Simulation summary

## gaseous ZnCl(dmae), name: chloro(2-dimethylaminoethoxo)zinc
G0W0@ωB97X-D3(BJ)//ωB97X-D3(BJ) results
remark: not checked against measurements
binding energy of occupied level 20 (counted from the highest, with levels of like energy grouped): 21.6 eV
binding energy of occupied level 21 (counted from the highest, with levels of like energy grouped): 23.7 eV
binding energy of occupied level 22 (counted from the highest, with levels of like energy grouped): 24.0 eV
binding energy of occupied level 23 (counted from the highest, with levels of like energy grouped): 24.2 eV
binding energy of occupied level 24 (counted from the highest, with levels of like energy grouped): 29.3 eV
binding energy of occupied level 25 (counted from the highest, with levels of like energy grouped): 30.0 eV

## gaseous Zn(OiPr)2, name: diisopropoxozinc
G0W0@ωB97X-D3(BJ)//ωB97X-D3(BJ) results
remark: not checked against measurements
binding energy of occupied level 20 (counted from the highest, with levels of like energy grouped): 24.4 eV
binding energy of occupied level 21 (counted from the highest, with levels of like energy grouped): 29.8 eV